Computed values

| Formula | System | Functional | Remark | Defect passivation energy versus isolated N2 and H2 molecules, negative if exothermic, EF at mid-gap of amorphous InGaZnO4 [eV] | Energy of the passivation reaction with NH3 that releases H2 (negative = exothermic), EF at midgap of amorphous InGaZnO4 [eV] |
|---|---|---|---|---|---|
| an O vacancy with added NH near the interface of amorphous SiO2 on amorphous InGaZnO4 (model 2) | 5.7 Å into the amorphous SiO2 from interface 1 | HSE06 | one site in one model; not checked against measurements | -1.70 | -0.59 |